First-principles data

- a-InGaZnO4 model prepared by cooling at 3 K/ps, O atom (bonded to 3 In; 3.68 Å from the defect) at an O vacancy (charge 0; the missing O was bonded to 1 In, 1 Ga and 1 Zn; nearest metals Ga at 1.5 Å, Zn at 1.8 Å, In at 1.8 Å, In at 3.4 Å and Zn at 3.4 Å): r2SCAN (remark: such values missed their lab check; a learned potential made the glass) ¹⁷O quadrupolar coupling constant C_Q 4.06 MHz, EFG asymmetry parameter η 0.42